monoclinic HfO2, tin-carbon pair (Sn_Hf–C_O), charge +1, spin 1/2, on the O site with 3 Hf at a mean 2.08 Å, about C1 symmetry, nucleus: O with 1 C at 1.41 Å and 2 Hf at 2.13 to 2.22 Å, 1.41 Å from the atom with the most spin by PBEsol on HSE06 geometries (remark: this charge is never the stable one; the sign means little, as η is near 1) -> nuclear quadrupole coupling constant of ¹⁷O -7.36 MHz